DFT results

(112̄0)-oriented Ti₃Pt₂NiSi₃ surface in P3m1, 6.1 Å thick film / r2SCAN meta-GGA / average nearest-neighbor distance 2.389 Å / slab thickness d between the centres of the outermost atoms 4.242 Å / minimum atomic pair distance r_min 2.289 Å
(001)-oriented LaPd₄Ge₂ surface in P4₂/mnm, 7.9 Å thick film / r2SCAN meta-GGA / average nearest-neighbor distance 2.577 Å / slab thickness d between the centres of the outermost atoms 6.106 Å / minimum atomic pair distance r_min 2.486 Å
NbSe₂I₂ in C2/m, nanosheet, 2-layer-thick film / HSE06+D3 / average nearest-neighbor distance 2.613 Å / vertical distance between the top and bottom atoms 11.52 Å / mean interlayer spacing ⟨d⟩ 7.174 Å
(110)-oriented GaAlNAs surface in Pmn2₁, 12.6 Å thick film / DFT (PBEsol) / average nearest-neighbor distance 2.021 Å / slab thickness d between the centres of the outermost atoms 14.25 Å / minimum atomic pair distance r_min 1.821 Å
thallium astatide (TlAt) in Fm3̄m, (001) face, 3.5 Å thick film / HSE06 hybrid DFT / average nearest-neighbor distance 3.604 Å / slab thickness d between the centres of the outermost atoms 0.000 Å / minimum atomic pair distance r_min 3.604 Å
BeTl₂SiTe₄, slab model of the (100) surface, thickness: approx. 8 Å, indexing: ordered cell, substitution: S for outermost Te / DFT (PBEsol) / average nearest-neighbor distance 2.523 Å / vertical distance between the top and bottom atoms 6.172 Å / nearest-neighbour distance from a substitution site to the rest of the slab 2.129 Å
(100)-oriented Pd₂Au₆Al surface in C2/m, 21.1 Å thick film / r2SCAN meta-GGA / average nearest-neighbor distance 2.682 Å / slab thickness d between the centres of the outermost atoms 19.86 Å / minimum atomic pair distance r_min 2.505 Å
(110)-oriented double perovskite NaBa₂O₆I surface, 5.9 Å thick film / HSE06 hybrid DFT / average nearest-neighbor distance 2.068 Å / slab thickness d between the centres of the outermost atoms 5.077 Å / minimum atomic pair distance r_min 1.828 Å
BaMnPF in P4/nmm, (100) surface, 3.9 Å film / r2SCAN meta-GGA / average nearest-neighbor distance 2.439 Å / slab thickness d between the centres of the outermost atoms 2.211 Å / minimum atomic pair distance r_min 2.344 Å
(100)-oriented ZrPS surface in P4/nmm, 8.9 Å thick film / r2SCAN meta-GGA / average nearest-neighbor distance 2.619 Å / slab thickness d between the centres of the outermost atoms 7.398 Å / minimum atomic pair distance r_min 2.578 Å
Ce3Rh2 in R-3, (10-11) surface, 13.4 Å film / DFT (PBEsol) / average nearest-neighbor distance 2.684 Å / slab thickness d between the centres of the outermost atoms 11.66 Å / minimum atomic pair distance r_min 2.541 Å
(0001)-oriented Ba₂Sr₇ surface in P3̄m1, 12.3 Å thick film / r2SCAN meta-GGA / average nearest-neighbor distance 4.073 Å / slab thickness d between the centres of the outermost atoms 11.04 Å / minimum atomic pair distance r_min 4.032 Å
(112̄0)-oriented ordered NaNbSe₁.₅S₀.₅ surface in P3m1, 7.0 Å thick film / r2SCAN meta-GGA / average nearest-neighbor distance 2.582 Å / slab thickness d between the centres of the outermost atoms 5.975 Å / minimum atomic pair distance r_min 2.359 Å
(0001)-oriented TaCo₃ surface in P6₃/mmc, 8.2 Å thick film / r2SCAN meta-GGA / average nearest-neighbor distance 2.485 Å / slab thickness d between the centres of the outermost atoms 6.224 Å / minimum atomic pair distance r_min 2.452 Å
(110)-oriented Co₂PtNi₂ surface in I4/mmm, 7.3 Å thick film / r2SCAN meta-GGA / average nearest-neighbor distance 2.415 Å / slab thickness d between the centres of the outermost atoms 5.754 Å / minimum atomic pair distance r_min 2.369 Å
orthorhombic PtSi in Pnma, (110) surface, 9.1 Å film / r2SCAN meta-GGA / average nearest-neighbor distance 2.368 Å / slab thickness d between the centres of the outermost atoms 8.227 Å / minimum atomic pair distance r_min 2.306 Å